We ran r²SCAN+rVV10 on the SiF4/C54-TiSi2(001) adsorption system with a bare substrate (0.64 intact molecules per nm²) (remark: the thin slab distorts; the surface is metastable, as it has a lower form; a bond of the surface opens) and found that its shortest adsorbate Si–surface Si bond length is 2.37 Å, its shortest bond from adsorbate F to surface Ti is 2.02 Å and its largest change in silicon-fluorine bond length on adsorption is 0.261 Å.